According to hybrid DFT (HSE06), triclinic Zr7TiNb8O24N8 [P1, No. 1] has a static relative permittivity of 25.0. According to DD-RSH-CAM with spin-orbit coupling, TlGaO2 [C2] has a calculated energy by which the lowest direct gap exceeds the band gap with the DD-RSH-CAM functional of 0.23 eV. At the r²SCAN+U with independent particles and r²SCAN+U's gap, where absorption reaches 1 per μm level, α-stannous tungstate (remark: by direct transitions alone, 0.59 eV above the indirect gap) shows an absorption onset (α = 1 μm⁻¹) of 2.19 eV. At the DFT (r2SCAN) level, a (30-31)-oriented surface of hexagonal LiScGe [P-62m, No. 189] shows an electron work function of 3.60 eV. At the r²SCAN+rVV10 level, tetragonal NaInP2 [P-421m, No. 113] shows a V/N of 26.0 Å³/atom. At the DFT (r2SCAN) level, rhombohedral CaPtO3 [R-3, No. 148] shows a ΔEf of -1.72 eV atom⁻¹. According to DFT (r2SCAN), a (001)-oriented surface of monoclinic Sc3Ga2Al6Ge [C2/m, No. 12] has a surface energy σ of 0.96 J m-2. At the DFT (r2SCAN) level, cubic LaPd3Se4 [Pm-3n, No. 223] shows a density of 7.25 g/cc, a decomposition energy (negative if stable) of -10 meV atom⁻¹, a cohesive energy per atom of 4.29 eV atom⁻¹ and a density of states at the Fermi energy of 0.41 per eV per atom. At the DFT (r2SCAN) level, LaNbO4 [I41/a] shows a density of 5.79 g/cc, a decomposition energy (negative if stable) of -82 meV atom⁻¹ and a cohesive energy per atom of 7.03 eV atom⁻¹. When LaNbO4 (monoclinic, C2/c) is measured, the density is 5.906 g/cm³ (powder, X-ray density, XRD unit cell). According to r²SCAN's bands with HSE06's correction to the gap (with spin-orbit coupling), trigonal Cu2ZnTiTe4 [P31, No. 144] (temperature: 900, doping: 19) has a calculated band gap (+) or band overlap (−) with spin–orbit coupling of 1.89 eV. According to r²SCAN+rVV10, L10 CuAu has a net magnetic moment μ of 0.00 Bohr magnetons per atom. At the DFT (r2SCAN) level, La3BeTiTe3S4 [P63] shows a calculated Kane energy EP of the lowest direct interband transition of 0.01 eV.